Computed values

Crystal & Symmetry & Method & Calculated band gap [eV] \\
\hline
Ta2OTe4Br10 & P-1 & HSE & 1.32 \\